orthorhombic TaNbMnB₄ (No. 44) by DFT (r2SCAN) -> magnetization 0.43 T, spin polarization ratio at the Fermi level -16 %